First-principles data

crystal	space group	system	functional	result
Co5Cu2Al7	P4/mmm	Zn substituting for Al (site 1 of 4), 7.14% Zn	AM05	D(E) averaged from about 0.4 eV below to about 0.4 eV above E<sub>F</sub> 0.421 states/eV per atom
Sn1 Ti3	Pm-3m, #221	Bi<sub>Ti</sub>, 1 in 24	HSE06	D(E) averaged from about 0.4 eV below to about 0.4 eV above E<sub>F</sub> 0.863 states/eV per atom
Al1 Hf2	I4/mcm, #140	-	vdW-DF-cx	D(E) averaged from about 0.4 eV below to about 0.4 eV above E<sub>F</sub> 1.079 states/eV per atom
chromium tetraboride	Immm, #71	-	rSCAN	D(E) averaged from about 0.4 eV below to about 0.4 eV above E<sub>F</sub> 0.128 states/eV per atom
Cu1 Ga2 Hf6	P-62m, #189	Ge<sub>Ga</sub>, 1 in 6	r²SCAN+SOC	D(E) averaged from about 0.4 eV below to about 0.4 eV above E<sub>F</sub> 0.819 states/eV per atom
Al2 Cu5 V1	Pmmm, #47	-	HSE06	D(E) averaged from about 0.4 eV below to about 0.4 eV above E<sub>F</sub> 0.164 states/eV per atom; largest local magnetic moment (spin contribution) 2.352 μB
Cr1 Mo1 V2	Fm-3m, #225	-	rev-vdW-DF2	D(E) averaged from about 0.4 eV below to about 0.4 eV above E<sub>F</sub> 0.971 states/eV per atom
hexagonal molybdenum phosphide	-	Ru<sub>Mo</sub>, 1 in 27	BLYP	D(E) averaged from about 0.4 eV below to about 0.4 eV above E<sub>F</sub> 0.407 states/eV per atom
Hf2Si	I4/mcm	-	MS1	D(E) averaged from about 0.4 eV below to about 0.4 eV above E<sub>F</sub> 0.440 states/eV per atom
CdI2-type titanium ditelluride	-	Sc<sub>Ti</sub>, 1 in 9	r²SCAN+SOC	D(E) averaged from about 0.4 eV below to about 0.4 eV above E<sub>F</sub> 0.388 states/eV per atom
Au1 Ge3 Sr2	Fmmm, #69	Pb<sub>Ge</sub> (site 2 of 2), 1 in 12	PBEsol	D(E) averaged from about 0.4 eV below to about 0.4 eV above E<sub>F</sub> 0.289 states/eV per atom
HfTa2Pt2S10	P-1	Cl substituting for S (next to 1 Hf and 2 Ta), 1 in 20	rVV10	D(E) averaged from about 0.4 eV below to about 0.4 eV above E<sub>F</sub> 0.390 states/eV per atom
D03 Fe<sub>3</sub>Ga	-	Hg<sub>Ga</sub>, 1 in 8	LDA	D(E) averaged from about 0.4 eV below to about 0.4 eV above E<sub>F</sub> 1.101 states/eV per atom; spin polarization near the Fermi level -31.14 %; net spin magnetic moment per cell 48.74 μB; largest local magnetic moment (spin contribution) 2.413 μB
B20 PtAl	P2<sub>1</sub>3, #198	Mn<sub>Pt</sub>, 12.5% Mn	PBEsol	D(E) averaged from about 0.4 eV below to about 0.4 eV above E<sub>F</sub> 0.315 states/eV per atom; spin polarization near the Fermi level -53.30 %; net spin magnetic moment per cell 3.4 μB; largest local magnetic moment (spin contribution) 3.163 μB
A-site-ordered perovskite LaRu<sub>4</sub>Cu<sub>3</sub>O<sub>12</sub>	-	S<sub>O</sub>, 1 in 24	r²SCAN+rVV10	D(E) averaged from about 0.4 eV below to about 0.4 eV above E<sub>F</sub> 0.721 states/eV per atom
Ta2WMoN4	P3m1	As substituting for N (next to 6 Ta), 1 in 16	r2SCAN	D(E) averaged from about 0.4 eV below to about 0.4 eV above E<sub>F</sub> 0.296 states/eV per atom
Cu2 Ir1 Ni1 Sc4	R-3m, #166	Pt<sub>Ni</sub>, 1 in 4	r²SCAN+SOC	D(E) averaged from about 0.4 eV below to about 0.4 eV above E<sub>F</sub> 0.612 states/eV per atom
Y4SiPTe2	P2/m	In substituting for Si, 1 in 4	HSE06	D(E) averaged from about 0.4 eV below to about 0.4 eV above E<sub>F</sub> 0.241 states/eV per atom
Fe1 Ga5 Ir6	C2/m, #12	Ni<sub>Ir</sub> (next to 1 Fe and 7 Ga), 1 in 12	r2SCAN	D(E) averaged from about 0.4 eV below to about 0.4 eV above E<sub>F</sub> 0.362 states/eV per atom; spin polarization near the Fermi level -12.41 %; net spin magnetic moment per cell 7.63 μB; largest local magnetic moment (spin contribution) 3.389 μB
Ag2 Cu7	C2/m, #12	Vac<sub>Cu</sub> (q = 0) (next to 3 Ag and 9 Cu), 27-atom cell	r2SCAN	D(E) averaged from about 0.4 eV below to about 0.4 eV above E<sub>F</sub> 0.288 states/eV per atom
Mo3 Se8 Ti1	P-6m2, #187	I<sub>Se</sub> (site 2 of 4), 1 in 24	GFN1-xTB (tight binding)	D(E) averaged from about 0.4 eV below to about 0.4 eV above E<sub>F</sub> 0.437 states/eV per atom
Au1 Mg1 Y4 Zn2	R-3m, #166	Y<sub>Mg</sub> (q = 0), 32-atom cell	WC	D(E) averaged from about 0.4 eV below to about 0.4 eV above E<sub>F</sub> 0.943 states/eV per atom
Mo1 Se2 Te2 Ti1	P3m1, #156	-	r2SCAN	D(E) averaged from about 0.4 eV below to about 0.4 eV above E<sub>F</sub> 0.420 states/eV per atom
CsCl-type iron monosilicide	-	In<sub>Fe</sub>, 1 in 16	rSCAN	D(E) averaged from about 0.4 eV below to about 0.4 eV above E<sub>F</sub> 0.641 states/eV per atom